Calculated properties

half-Heusler ThRhSb by r2SCAN meta-GGA => relative energy of the PbFCl-type structure 208 meV/atom
AcOF in F-43m by r2SCAN+rVV10 => relative energy of the PbFCl-type structure 49 meV/atom
half-Heusler ZrPtSn by r2SCAN meta-GGA => relative energy of the PbFCl-type structure 400 meV/atom
half-Heusler NbRhSn by r2SCAN meta-GGA => relative energy of the PbFCl-type structure 237 meV/atom